Computed values

Crystal; Case; Method; Remark; Result
hydrolysis of the Si–N bond in the silicon nitride cluster model SiH(OH)2-NHSiH3 by water in aqueous solution; 3 further explicit waters, in pure water, direct path with no adduct; ωB97M-V/SMD//B3LYP-D4; this method missed its lab check; "electronic energy of the pre-reaction complex with respect to the separated reactants -37.4 kJ/mol; electronic energy of the transition state relative to the separated reactants (Si-O forms, Si-N breaks and 3 H transfers) 42.8 kJ/mol; electronic energy ΔE of the product complex referenced to the free reactants -69.8 kJ/mol"
Ta-O scission by HO2⁻(aq) (no O-O scission in the anion, Ta2O5 modeled as the cluster TaO(OH)2-OTaO(OH)2); 3 further explicit waters, etchant at 1 mol/L, a path on which the metal first binds the new group; ωB97M-V/SMD//B3LYP-D4; "this method missed its lab check; includes the metal's uptake of water; the metal may hold too few waters; forms with a further bridge, which can be much lower, were left out"; "electronic energy of the pre-reaction complex with respect to the separated reactants -169.3 kJ/mol; electronic energy of the first transition state (Ta-O bond formation) relative to the separated reactants -172.8 kJ/mol; relative electronic energy of IM1 with the bond uncleaved and a new non-water group on the metal center (separated reactants as zero) -200.1 kJ/mol; electronic energy of the hydrogen-transfer transition state (TS2) referenced to the infinitely separated reactants -187.8 kJ/mol; electronic energy, with respect to the isolated reactants, of the second intermediate with the bond unbroken and a new group other than H2O bound to the metal centre -188.1 kJ/mol; electronic energy of the third transition state relative to the separated reactants (Ta-O forms and 2 H transfers) -179.2 kJ/mol"
cleavage of the Si(OH)2-Si backbond by F⁻ in water on an edge of the H-capped Si10 cage model of Si(100); 3 further explicit waters, etchant at 1 mol/L, associative path; ωB97M-V/SMD//B3LYP-D4; this method missed its lab check; "electronic energy of the pre-reaction complex with respect to the separated reactants -62.0 kJ/mol; electronic energy of the first transition state (Si-F bond formation) relative to the separated reactants -41.9 kJ/mol; electronic energy of adduct IM1 with respect to the separated reactants -60.3 kJ/mol; electronic energy at the second saddle point (breaking Si···Si bond) with the separated reactants taken as zero -47.9 kJ/mol; E_elec rel. to isolated reactants (2nd intermediate, bond broken, new group on centre) -64.5 kJ/mol; relative electronic energy of TS3 (H transfer, separated reactants set to zero) -41.2 kJ/mol"
cleavage of the Si–O bond in the Ti silicate model cluster Si(OH)3-OTi(OH)3 by aqueous OH⁻; 3 further explicit waters, etchant at 1 mol/L, associative path; ωB97M-V/SMD//B3LYP-D4; "this method missed its lab check; includes the metal's uptake of water; the metal may hold too few waters; forms with a further bridge, which can be much lower, were left out"; "electronic energy of the pre-reaction complex with respect to the separated reactants -145.4 kJ/mol; electronic energy ΔE of transition state 1 (2 hydrogen transfers and Si–O bond formation) referenced to the free reactants -59.1 kJ/mol; electronic energy of INT (adduct) relative to infinitely separated reactants -96.5 kJ/mol; electronic energy of the second saddle point (Si-O breaking) relative to the separated-reactant asymptote -82.0 kJ/mol; electronic energy ΔE of the product complex referenced to the free reactants -122.2 kJ/mol"
the aqueous cleavage of the Si-Ge bond of Si(GeH3)(OH)2-GeH3 (a cluster model of SiGe) by water (helped by NH3); 3 further explicit waters, etchant at 1 mol/L, associative path; ωB97M-V/SMD//B3LYP-D4; this method missed its lab check; "electronic energy of the pre-reaction complex with respect to the separated reactants -52.7 kJ/mol; electronic energy of the first transition state (Si-O bond formation) relative to the separated reactants -6.9 kJ/mol; electronic energy of adduct IM1 with respect to the separated reactants -9.3 kJ/mol; ΔE(TS2, Si–Ge cleavage + H transfer) vs. separated reactants -7.5 kJ/mol; E_elec rel. to isolated reactants (2nd intermediate, bond broken, new group on centre) -72.4 kJ/mol; relative electronic energy of TS3 (H transfer, separated reactants set to zero) -44.4 kJ/mol"
reaction of aqueous HF2⁻ with Si(SiH3)3-Cl (a cluster model of Si after halogen etching) that breaks the Si-Cl bond; 3 further explicit waters, etchant at 1 mol/L, direct path with no adduct; ωB97M-V/SMD//B3LYP-D4; this method missed its lab check; "electronic energy of the pre-reaction complex with respect to the separated reactants -41.4 kJ/mol; electronic energy ΔE of the product complex referenced to the free reactants -89.8 kJ/mol"
the aqueous cleavage of the Si-O bond of Si(OSiH3)(OH)2-OSiH3 (a cluster model of SiO2) by acetic acid; 3 further explicit waters, etchant at 1 mol/L, associative path; ωB97M-V/SMD//B3LYP-D4; this method missed its lab check; "electronic energy of the pre-reaction complex with respect to the separated reactants -45.2 kJ/mol; electronic energy of the first transition state (Si-O bond formation) relative to the separated reactants -1.1 kJ/mol; electronic energy of adduct IM1 with respect to the separated reactants -7.5 kJ/mol; electronic energy of the hydrogen-transfer transition state (TS2) referenced to the infinitely separated reactants 6.5 kJ/mol; Eel(INT2, adduct) − Eel(separated reactants) 2.6 kJ/mol; electronic energy of the silicon–oxygen bond cleavage transition state (TS3) referenced to the infinitely separated reactants 7.4 kJ/mol"
aqueous-phase oxidation by peroxyacetic acid of the Si-Si bond in silicon modeled as a SiH2(OH)-SiH2F cluster; 3 further explicit waters, etchant at 1 mol/L, multistep oxidation; ωB97M-V/SMD//B3LYP-D4; this method missed its lab check; "electronic energy of the pre-reaction complex with respect to the separated reactants -49.4 kJ/mol; electronic energy change from the isolated reactants to the first TS (silicon–oxygen bond formation and hydrogen transfer) -27.2 kJ/mol; electronic energy of the intermediate relative to the separated reactants (with the bond whole) -33.1 kJ/mol; electronic energy of the second transition state relative to the separated reactants (Si-O forms, Si-Si breaks and O-O breaks) -1.4 kJ/mol; electronic energy ΔE of the product complex referenced to the free reactants -629.4 kJ/mol"
the aqueous oxidation of the Si-Ge bond of SiH2(GeH3)-GeH3 (a cluster model of SiGe) by H2O2; 3 further explicit waters, etchant at 1 mol/L, multistep oxidation; ωB97M-V/SMD//B3LYP-D4; this method missed its lab check; "electronic energy of the pre-reaction complex with respect to the separated reactants -23.7 kJ/mol; electronic energy ΔE of transition state 1 (2 hydrogen transfers and Si–O bond formation) referenced to the free reactants 56.3 kJ/mol; electronic energy of INT (adduct) relative to infinitely separated reactants 56.0 kJ/mol; electronic energy of the second transition state relative to the separated reactants (Ge-O forms, Si-Ge breaks, O-O breaks and H transfer) 79.5 kJ/mol; electronic energy ΔE of the product complex referenced to the free reactants -454.3 kJ/mol"
the aqueous cleavage of the Si-H bond of Si(SiH3)F2-H (a cluster model of silicon) by water; 3 further explicit waters, in pure water, associative path; ωB97M-V/SMD//B3LYP-D4; this method missed its lab check; "electronic energy of the pre-reaction complex with respect to the separated reactants -25.9 kJ/mol; electronic energy ΔE of transition state 1 (2 hydrogen transfers and Si–O bond formation) referenced to the free reactants 2.2 kJ/mol; electronic energy of INT (adduct) relative to infinitely separated reactants -26.8 kJ/mol; relative electronic energy of TS2 (Si–H scission with H transfer, separated reactants = 0) 25.4 kJ/mol; electronic energy ΔE of the product complex referenced to the free reactants -96.7 kJ/mol"
Sc-O bond breaking by H2O in the water-solvated ScF2(H2O)-OSc(OH)2(H2O) cluster model of Sc2O3; 3 further explicit waters, in pure water, hydrolysis; ωB97M-V/SMD//B3LYP-D4; "this method missed its lab check; includes the metal's uptake of water; the metal may hold too few waters; forms with a further bridge, which can be much lower, were left out"; "electronic energy of the pre-reaction complex with respect to the separated reactants -148.1 kJ/mol; relative electronic energy of the Sc–O cleavage transition state (separated reactants as zero) -95.5 kJ/mol; electronic energy ΔE of the product complex referenced to the free reactants -108.9 kJ/mol"
aqueous cleavage of the Si-C bond of Si(OH)3-C2H5 (a cluster model of a low-k film, as made or after a plasma) by F⁻; 3 further explicit waters, etchant at 1 mol/L, associative path; ωB97M-V/SMD//B3LYP-D4; this method missed its lab check; "electronic energy of the pre-reaction complex with respect to the separated reactants -60.9 kJ/mol; electronic energy of the first transition state (Si-F bond formation) relative to the separated reactants -15.8 kJ/mol; electronic energy of INT (adduct) relative to infinitely separated reactants -30.0 kJ/mol; ΔE(TS2, Si–C cleavage + H transfer) vs. separated reactants 105.3 kJ/mol; electronic energy ΔE of the product complex referenced to the free reactants -131.1 kJ/mol"
aqueous cleavage of the In-O bond of In(OH)2(H2O)-OZn(OH)(H2O)2 (a cluster model of an oxide of In, Ga, Zn or Sn, such as IGZO or ITO) by F⁻; 3 further explicit waters, etchant at 1 mol/L, a path on which the metal first binds the new group; ωB97M-V/SMD//B3LYP-D4; "this method missed its lab check; includes the metal's uptake of water; the metal may hold too few waters; forms with a further bridge, which can be much lower, were left out"; "electronic energy of the pre-reaction complex with respect to the separated reactants -86.7 kJ/mol; electronic energy of the first transition state (In-F bond formation) relative to the separated reactants -63.8 kJ/mol; electronic energy of the intermediate (bond intact, new non-water ligand on the metal) relative to separated reactants -95.1 kJ/mol; electronic energy of the second saddle point (In-O breaking) relative to the separated-reactant asymptote -51.5 kJ/mol; electronic energy ΔE of the product complex referenced to the free reactants -73.6 kJ/mol"
aqueous cleavage of the Si-O bond of Si(OSi(OH)3)2(OH)-OSi(OH)3 (a cluster model of SiO2) by water; 3 further explicit waters, in pure water, associative path; ωB97M-V/SMD//B3LYP-D4; this method missed its lab check; "electronic energy of the pre-reaction complex with respect to the separated reactants -62.9 kJ/mol; electronic energy change from the isolated reactants to the first TS (silicon–oxygen bond formation and hydrogen transfer) 9.0 kJ/mol; electronic energy of INT (adduct) relative to infinitely separated reactants 3.0 kJ/mol; ΔE(TS2, Si–O cleavage + H transfer) vs. separated reactants 13.9 kJ/mol; electronic energy ΔE of the product complex referenced to the free reactants -49.0 kJ/mol"
splitting of Si(CH3)(OH)2–OSiH3 (a cluster mimicking low-k organosilica) at the Si–O bond by HF2⁻ under aqueous conditions; 3 further explicit waters, etchant at 1 mol/L, associative path; ωB97M-V/SMD//B3LYP-D4; this method missed its lab check; "electronic energy of the pre-reaction complex with respect to the separated reactants -50.3 kJ/mol; electronic energy change from the isolated reactants to the first TS (silicon–fluorine bond formation and hydrogen transfer) -6.0 kJ/mol; electronic energy of INT (adduct) relative to infinitely separated reactants -25.4 kJ/mol; ΔE(TS2, Si–O cleavage + H transfer) vs. separated reactants -19.5 kJ/mol; electronic energy ΔE of the product complex referenced to the free reactants -55.3 kJ/mol"
H3O⁺-promoted acid hydrolysis of the Si-F bond of the halogen-etched Si model cluster Si(SiH3)3-F in water; 1 further explicit water, etchant at 1 mol/L, direct path with no adduct; ωB97M-V/SMD//B3LYP-D4; "this method missed its lab check; with so few waters the separated reactants lie too high, so the etchant seems too reactive"; "electronic energy of the pre-reaction complex with respect to the separated reactants -18.4 kJ/mol; electronic energy ΔE of the product complex referenced to the free reactants 23.4 kJ/mol"